LAK on r2SCAN geometries predicts that a Zn atom (bonded to 4 O; to 3 O without the defect; 3.08 Å from the defect) at an O vacancy holding one H (charge -1; as H on metal; the missing O was bonded to 2 Ga and 1 Zn; nearest metals Ga at 1.9 Å, Zn at 2.1 Å, Ga at 2.7 Å, Ga at 3.1 Å and Zn at 3.4 Å) in InGaZnO4 in the amorphous state (remark: such values missed their lab check; a learned potential made the glass; it may ionize in a larger cell; metals trap two of the electrons, and in HSE06 such forms are almost never as stable as charge +1) has a zinc-67 quadrupolar coupling C_Q of 43.6 MHz.